Simulation summary

Formula; System; Functional; ρ [g/cm3]; Effective polar phonon frequency for E ⊥ c [1/cm]; Effective polar optical phonon frequency parallel to the c axis [1/cm]
wurtzite-structure GaN with an overall cation-site Sc fraction of 16.7% and the dopants placed only in every other basal plane; stress-free, Ga40Sc8N48 cell; r²SCAN+rVV10; 5.609; 546; 510